Calculated properties

| Crystal | Symmetry | Case | Functional | Average DOS within approximately ±0.4 eV of the Fermi level [states/eV per atom] |
|---|---|---|---|---|
| HfTi$_{4}$Se$_{10}$ | No. 164 | +1.5% [1$\bar{1}$00] uniaxial strain | optB88-vdW | 0.284 |